With r2SCAN+rVV10, we obtain for MgSb<sub>5</sub> (C2/m) a volume per atom of 29.7 Å³/atom.
With DFT (r2SCAN), we obtain for Al<sub>2</sub>Si (Pmma) (no spin) a calculated band-gap energy of 0.00 eV.
With r2SCAN+rVV10, we obtain for Sc<sub>2</sub>Zn<sub>2</sub>S<sub>5</sub> (C2/c) a volume per atom of 20.2 Å³/atom.
Calculations on a (011)-oriented surface of C<sub>30</sub>H<sub>10</sub>O<sub>2</sub>N<sub>10</sub>S<sub>12</sub> (P-1) with r2SCAN+rVV10 yield an E<sub>surf</sub> of 0.19 J m⁻².
Calculations on 2H alpha-In<sub>2</sub>Se<sub>3</sub> (P6<sub>3</sub>mc) with r2SCAN+rVV10 yield a modulus of elasticity in shear of 15 GPa and a Young's modulus of 39 GPa.
With DFT (r2SCAN), we obtain for AlFe<sub>2</sub>S<sub>4</sub> (Fd-3m) an E<sub>f</sub> of -0.74 eV per atom.
With DFT (r2SCAN), we obtain for Mn<sub>3</sub>BSb (Pm-3m) a ρ<sub>calc</sub> of 6.66 g cm⁻³, a decomposition energy (negative if stable) of 194 meV/atom, a cohesion energy of 3.78 eV per atom and a D(E<sub>F</sub>) of 0.39 per eV per atom.
Calculations on VSeF<sub>2</sub> (P1) with r2SCAN+U+rVV10 (remark: the magnetic order is undecided) yield a net magnetization of 0.49 μB/atom.
Calculations on SnCr<sub>2</sub> (P4/nmm) with r2SCAN+rVV10 yield an E<sub>f</sub> of 0.16 eV per atom.
With DFT (r2SCAN), we obtain for AlGaCo<sub>4</sub>U<sub>4</sub> (Pmmm) a volume per atom of 16.9 Å³/atom.
Calculations on RuTi<sub>2</sub>InO<sub>5</sub> (Pmma) with r2SCAN+U yield a ρ<sub>calc</sub> of 5.41 g cm⁻³, a decomposition energy (negative if stable) of 109 meV/atom and a D(E<sub>F</sub>) of 0.18 per eV per atom.
Calculations on Ta<sub>3</sub>SrO<sub>4</sub> (C2/m) with DFT (r2SCAN) yield an E<sub>f</sub> of -2.49 eV per atom.
With DFT (r2SCAN), we obtain for Mg<sub>3</sub>TeO<sub>6</sub> (R-3) a net magnetization of 0.00 μB/atom.
With r2SCAN+rVV10, we obtain for BiP<sub>2</sub>O<sub>6</sub>F (P-1) a ρ<sub>calc</sub> of 4.88 g cm⁻³, a decomposition energy (negative if stable) of -11 meV/atom and a cohesion energy of 5.04 eV per atom.
Calculations on Nb<sub>2</sub>RuO<sub>5</sub> (C2/m) with DFT (r2SCAN) yield a calculated band-gap energy of 0.00 eV.
With r2SCAN+D4, we obtain for La<sub>4</sub>SbO<sub>4</sub>I (P2/m) a calculated lowest direct bandgap of 0.42 eV.
Calculations on Al<sub>6</sub>Rh<sub>4</sub>FeLi (P4/mmm) with DFT (PBEsol) yield a modulus of elasticity in shear of 104 GPa and a Young's modulus of 261 GPa.
Calculations on AlPt<sub>2</sub>Mn<sub>2</sub> (I4/mmm) with DFT (r2SCAN) yield a B<sub>0</sub> of 142 GPa.
Calculations on PdMn<sub>3</sub>Ac<sub>4</sub>O<sub>12</sub> (R-3) with r2SCAN+U yield a net magnetization of 0.00 μB/atom.
Calculations on Zn2PdIrS5 (P21) with r2SCAN+rVV10 yield a volume per atom of 18.0 Å³/atom.
Calculations on Pt<sub>4</sub>Ta<sub>3</sub>C (R-3) with DFT (r2SCAN) yield a net magnetization of 0.00 μB/atom.
With r2SCAN+U+rVV10, we obtain for IrNiCl<sub>5</sub> (C2/m) a net magnetization of 0.00 μB/atom.
With DFT (r2SCAN), we obtain for Ta<sub>3</sub>CrN<sub>6</sub> (Ia-3) a ρ<sub>calc</sub> of 10.01 g cm⁻³ and a cohesion energy of 6.77 eV per atom.
Calculations on In<sub>3</sub>Ni<sub>2</sub>Sc<sub>4</sub>Si (Amm2) with DFT (r2SCAN) (remark: the magnetic order is undecided) yield a largest atomic magnetic moment of 0.27 μB, a volume magnetization μ<sub>0M</sub> of 0.00 T, an unsigned degree of spin polarisation at E<sub>F</sub> of 0.00 % and a ferromagnetic stabilization energy relative to the lowest competing magnetic order of -1 meV per magnetic atom.